First-principles data

monoclinic gallium oxide, beryllium substituting for gallium, charge 0, at a 4-fold site of Ga, Cs symmetry, atom: the defect's Be, with 4 O as neighbours by HSE06 at r2SCAN's lattice → Einstein wavenumber ν̃_E in the stiffest direction with the remaining atoms held fixed 754 cm-1